## Hf3Ru3SiP2 in P-62m
DFT (r2SCAN) results
unscreened plasma frequency: 3.60 eV
rms Fermi velocity ⟨v_F²⟩^(1/2): 4.05 ×10⁵ m/s
ρλ: 16.4 ×10⁻¹⁶ Ω m²
plasma frequency along the direction where it is lowest: 2.65 eV
maximum Drude plasma frequency: 4.98 eV
resistivity–mean free path product along the best axis: 8.77 ×10⁻¹⁶ Ω m²